Simulation summary

| crystal | space group | system | theory | remark | ⁴⁷Ti isotropic hyperfine coupling constant [MHz] |
|---|---|---|---|---|---|
| rutile TiO2 | P42/mnm | Ta dopant on a Ti site (TaTi), charge 0, spin 1/2, about C2v symmetry, nucleus: Ti with 6 O at 1.93 to 2.00 Å, 3.56 Å from the atom with the most spin, mean of 2 alike | PBEsol on HSE06 geometries | hardly checked against measurements for such a metal; the defect's images may have set the spin's place; much of the isotropic part may be the PAW potential's error; the orbital term is left out, and may be large | -0.88 |